First-principles data

formula & space group & system & method & remark & result & experimental value \\
\hline
orthorhombic Mo3NbS8 & #44 & uniaxial strain ∥ [100]: -0.8% & PBE+D3(BJ) & - & first-shell Nb bond distance (max.) 2.445 angstrom; average strain perpendicular to the loading direction 0.137 % & - \\
hexagonal GeHfO4 & #187 & - & PBE & - & average electron effective mass 0.77 m₀ & - \\
tetragonal Al3CoNi2 & #123 & [100], [001] shear strain component = +2.25% & PBE & - & computed band-gap energy 0.00 eV & - \\
monoclinic C3HfTi2 & #12 & uniaxial strain ∥ [100]: -2% & PBE & - & first-shell Ti bond distance (max.) 2.247 angstrom; average strain perpendicular to the loading direction 0.469 % & - \\
rhombohedral MnN2V & #166 & uniaxial strain ∥ [11-20]: -1% & PBE & - & net spin moment 0.82 μB per atom & - \\
hexagonal Al3Nb2Ti3 & #193 & - & PBEsol & - & density of states within about 0.4 eV of the Fermi energy 0.877 states/eV per atom & - \\
ilmenite CdO3Sn & #148 & - & PBEsol & - & enthalpy of formation -1.51 eV/atom & - \\
tetragonal Ge4MnSe2Te3 & #107 & - & LDA & doubtful & density of states within about 0.2 eV of the Fermi energy 0.103 states/eV per atom; spin polarization near the Fermi level 34.17 % & - \\
trigonal MoS6Se2W3 & #156 & uniaxial strain ∥ [11-20]: +1.5% & PBE+D3(BJ) & - & computed minimum direct band gap 1.034 eV & - \\
monoclinic Au3Bi2Sn & #12 & - & PBE+D3 & - & computed band-gap energy 0.00 eV & - \\
orthorhombic HfO8TiZr2 & #35 & -4.5% biaxial strain in (001), no Poisson relaxation & PBE & - & computed minimum direct band gap 2.990 eV & - \\
monoclinic GeHf2O6 & #5 & biaxial ε∥ = +3.6%, (100) plane & PBE & doubtful & mh* (harmonic average over directions) 2.671 m₀ & - \\
monoclinic O6Si2SnZn & #15 & +2.25% biaxial strain in (100), no Poisson relaxation & PBEsol & - & average electron effective mass 1.01 m₀ & - \\
orthorhombic MoN3W2 & #38 & biaxial ε∥ = +1%, (001) plane & MACE-MPA-0 (machine-learned potential) & - & atomic volume 10.0 Å³/atom & - \\
GeSi3 & P3m1 & -1.2% biaxial strain in the (0001) plane & GLLB-SC & - & computed minimum direct band gap 1.016 eV & - \\
trigonal Ga3InSe3Te & #156 & biaxial ε∥ = +1.5%, (0001) plane & LDA & doubtful: the gap is so narrow that the bands may be crossed or inverted & computed minimum direct band gap 0.108 eV & - \\
Al2InN3 & C2/m & on the lattice of Sc2InN3 & LDA & - & computed band-gap energy 1.32 eV & - \\
NbN & P63mc & - & r2SCAN & - & density of states within about 0.2 eV of the Fermi energy 0.256 states/eV per atom; average Fermi velocity 3.183 10⁵ m/s & - \\
fcc In & - & - & LDA & - & density of states within about 0.2 eV of the Fermi energy 0.453 states/eV per atom; single-crystal elastic constant C11 47.22 GPa; single-crystal elastic constant C12 48.88 GPa; single-crystal elastic constant C44 9.56 GPa & - \\
Na2MnF4 & I4/mmm & - & PBEsol & - & atomic volume 14.3 Å³/atom & - \\
tetragonal Al4NbRu5 & #83 & [110], [001] shear strain component = +4.5% & r²SCAN+SOC & - & density of states within about 0.2 eV of the Fermi energy 0.512 states/eV per atom & - \\
rhombohedral AlRu8Ta3 & #160 & - & r2SCAN & - & atomic volume 15.2 Å³/atom & - \\
dhcp Mg & #194 & starting from the P63/mmc structure & PBE & - & single-crystal elastic constant C44 19.10 GPa; Voigt-Reuss-Hill Poisson ratio ν_VRH 0.265; polycrystalline P-wave velocity 5.969 km/s; polycrystalline transverse sound velocity 3.375 km/s; elastic-constant Debye temperature TD 393.6 K & Mg (A3, P63/mmc): Poisson's ratio 0.291 (298 K); Mg (hcp, P63/mmc): longitudinal speed of sound 5.78 km/s; Mg (phase not stated): transverse speed of sound 3.05 km/s (polycrystal, drawn and annealed), Debye temperature 400 K (low temperature limit) \\
trigonal AlO4Sb & #152 & biaxial ε∥ = -3%, (0001) plane & PBE & - & εzz (z normal to the (0001) plane) 1.185 % & - \\